With dielectric-dependent PBE0, we obtain for Ge0.6Zr0.4O2/GaN (remark: a learned potential made the glass) a calculated forbidden gap width of the dielectric of 6.334 eV.
Calculations on Al0.6Sm0.4O1.5/GaN with dielectric-dependent PBE0 (remark: a learned potential made the glass; 4f levels left out) yield a calculated forbidden gap width of the dielectric of 6.193 eV.
Calculations on Ta2O5/GaN with dielectric-dependent PBE0 (remark: a learned potential made the glass) yield a calculated forbidden gap width of the dielectric of 5.679 eV.
With dielectric-dependent PBE0, we obtain for amorphous Mg0.6Zr0.4O1.4 on 4H-SiC (remark: a learned potential made the glass) a calculated forbidden gap width of the dielectric of 6.017 eV.
Calculations on Zr0.7Al0.3O1.13N0.48/4H-SiC with dielectric-dependent PBE0 (remark: a learned potential made the glass) yield a calculated forbidden gap width of the dielectric of 4.198 eV.
With dielectric-dependent PBE0, we obtain for P0.7Al0.3O1.89N0.21/GaN (remark: a learned potential made the glass) a calculated forbidden gap width of the dielectric of 8.773 eV.
Calculations on amorphous Mg0.6Al0.4O1.2 on Si with dielectric-dependent PBE0 (remark: a learned potential made the glass; this method failed its lab check) yield a calculated forbidden gap width of the dielectric of 6.399 eV.
Calculations on amorphous B0.8La0.2O1.5 on GaN with dielectric-dependent PBE0 (remark: a learned potential made the glass) yield a calculated forbidden gap width of the dielectric of 8.084 eV.
Calculations on Y0.6Al0.4O1.5/1L MoS2 with dielectric-dependent PBE0 (remark: a learned potential made the glass; this method failed its lab check) yield a calculated forbidden gap width of the dielectric of 6.206 eV.
Calculations on TiZrO4/Si with dielectric-dependent PBE0 (remark: a learned potential made the glass; this method failed its lab check) yield a calculated forbidden gap width of the dielectric of 5.036 eV.
Calculations on amorphous Hf0.7Ga0.3O1.85 on GaN with dielectric-dependent PBE0 (remark: a learned potential made the glass) yield a calculated forbidden gap width of the dielectric of 5.968 eV.
Calculations on Al0.9Zr0.1O1.33N0.15/GaN with dielectric-dependent PBE0 (remark: a learned potential made the glass) yield a calculated forbidden gap width of the dielectric of 6.532 eV.
With dielectric-dependent PBE0, we obtain for Sm0.9Si0.1O1.55/4H-SiC (remark: a learned potential made the glass; 4f levels left out) a calculated forbidden gap width of the dielectric of 5.496 eV.
With dielectric-dependent PBE0, we obtain for amorphous Hf2Y2O7 on InGaAs2 (remark: a learned potential made the glass; this method failed its lab check) a calculated forbidden gap width of the dielectric of 6.184 eV.
Calculations on amorphous Sr0.8Si0.2O1.2 on Si with dielectric-dependent PBE0 (remark: a learned potential made the glass; this method failed its lab check) yield a calculated forbidden gap width of the dielectric of 5.088 eV.
With dielectric-dependent PBE0, we obtain for amorphous Hf0.7Ta0.3O1.31N0.56 on monolayer MoS2 (remark: a learned potential made the glass; this method failed its lab check) a calculated forbidden gap width of the dielectric of 3.981 eV.
With dielectric-dependent PBE0, we obtain for GeO1.45N0.36/GaN (remark: a learned potential made the glass) a calculated forbidden gap width of the dielectric of 4.926 eV.
With dielectric-dependent PBE0, we obtain for amorphous Sc0.9Si0.1O1.55 on GaN (remark: a learned potential made the glass) a calculated forbidden gap width of the dielectric of 6.165 eV.
Calculations on Al2Hf2O7/Si with dielectric-dependent PBE0 (remark: a learned potential made the glass; this method failed its lab check) yield a calculated forbidden gap width of the dielectric of 6.642 eV.
With dielectric-dependent PBE0, we obtain for La0.6Ta0.4O1.9/GaN (remark: a learned potential made the glass) a calculated forbidden gap width of the dielectric of 5.874 eV.
Calculations on B0.9Be0.1O1.45/GaN with dielectric-dependent PBE0 (remark: a learned potential made the glass) yield a calculated forbidden gap width of the dielectric of 10.017 eV.
Calculations on Al0.9Ta0.1O1.16N0.29/1L WS2 with dielectric-dependent PBE0 (remark: a learned potential made the glass; this method failed its lab check) yield a calculated forbidden gap width of the dielectric of 5.852 eV.
With dielectric-dependent PBE0, we obtain for Lu2O3/InP (remark: a learned potential made the glass; this method failed its lab check) a calculated forbidden gap width of the dielectric of 5.494 eV.
Calculations on LaSmO3/GaN with dielectric-dependent PBE0 (remark: a learned potential made the glass; 4f levels left out) yield a calculated forbidden gap width of the dielectric of 5.289 eV.
Calculations on Hf0.8Si0.2O2/4H-SiC with dielectric-dependent PBE0 (remark: a learned potential made the glass) yield a calculated forbidden gap width of the dielectric of 6.597 eV.
Calculations on SiO2/InGaP2 with dielectric-dependent PBE0 (remark: a learned potential made the glass; this method failed its lab check) yield a calculated forbidden gap width of the dielectric of 9.830 eV.
Calculations on amorphous La0.7Ca0.3O1.35 on GaN with dielectric-dependent PBE0 (remark: a learned potential made the glass) yield a calculated forbidden gap width of the dielectric of 4.938 eV.
Calculations on Sc0.9Sn0.1O1.55/1L WS2 with dielectric-dependent PBE0 (remark: a learned potential made the glass; this method failed its lab check) yield a calculated forbidden gap width of the dielectric of 5.416 eV.
With dielectric-dependent PBE0, we obtain for Nb0.9Mg0.1O2.01N0.22/GaN (remark: a learned potential made the glass) a calculated forbidden gap width of the dielectric of 4.380 eV.
Calculations on amorphous Ga2Zr2O7 on InGaAs2 with dielectric-dependent PBE0 (remark: a learned potential made the glass; this method failed its lab check) yield a calculated forbidden gap width of the dielectric of 5.648 eV.
With dielectric-dependent PBE0, we obtain for Mg0.6Hf0.4O0.85N0.37/SiGe (remark: a learned potential made the glass; this method failed its lab check) a calculated forbidden gap width of the dielectric of 4.319 eV.
Calculations on Ca0.9Al0.1O1.05/GaN with dielectric-dependent PBE0 (remark: a learned potential made the glass) yield a calculated forbidden gap width of the dielectric of 5.298 eV.